Simulation summary

PBEsol gives LiIrS2 (R-3m) (remark: doubtful) a mean electronic relative permittivity of 11.54 and a long-wavelength refractive index (mean over directions) of 3.398.

r2SCAN predicts that AgH3NBr (P21/m) has a mean electronic relative permittivity of 3.447 and a long-wavelength refractive index (mean over directions) of 1.857.